Calculated properties

| Compound | Space group | Case | Functional | Result |
|---|---|---|---|---|
| CsIF | I4/mmm | - | EV93 | ε∞ (isotropic average) 2.975; static refractive index n(0) averaged over directions 1.725 |
| CuI2 | C2/m | - | rev-vdW-DF2 | electronic DOS in a window of about ±0.2 eV centered on the Fermi energy 0.541 states/eV per atom; Fermi velocity averaged over the Fermi surface 4.791 10⁵ m/s |
| TiZrTa2Si4 | Pm | lattice parameters set to Hf2ZrTiSi4 values | DFT (PBEsol) | calculated E_gap 0.0 eV |
| W5Ge | Cmmm | - | BEEF-vdW | ΔEf 0.2 eV atom⁻¹ |